DFT results

formula & space group & case & method & remark & defect formation energy at the valence band maximum (q = +6) [eV] \\
\hline
monoclinic Al7BN8 & Cm & nitrogen-site phosphorus, ordered alloy, 2a site coordinated by 1 B and 3 Al at an average distance of 1.83 Å, chemical potentials set to those of the pure elements & HSE06 hybrid DFT & an unsure finite-size correction; not checked against measurements & -2.64 \\